- ordered TlBr0.8I0.2 (C2/m, no. 12), (100) facet, 13.5 Å thin film: AM05 EA 2.77 eV